Calculated properties

Calculations on the initial uptake of dimethylbis(methylcyclopentadienyl)hafnium with no inhibitor on bare Cu(111) surface relative to amorphous SiO2 with 4.1 OH nm⁻² (precursor at 10 Pa) with transition-state theory on r²SCAN+rVV10 (no better than guessing on published processes) (remark: this method missed its lab check on sticking probabilities; first steps on ideal surfaces, not a film's selectivity; one patch of a glass that a learned potential made; the limits are for a further step that takes 1 s or no time; the slab has a lower form; this approach missed its lab check on selectivity; uptake on Cu(111) may be too high) yield a log10 uptake-rate ratio, Cu(111) over SiO2, at 150 °C (lower bound) of -3.9, a log10 uptake-rate ratio, Cu(111) over SiO2, at 250 °C (lower bound) of -2.9, a log10 uptake-rate ratio, Cu(111) over SiO2, at 350 °C (lower bound) of -2.1, an upper bound on log10 of the uptake-rate ratio, Cu(111) to SiO2, at 150 °C of 0.7, an upper bound on log10 of the uptake-rate ratio, Cu(111) to SiO2, at 250 °C of -0.4 and an upper bound on log10 of the uptake-rate ratio, Cu(111) to SiO2, at 350 °C of -0.4.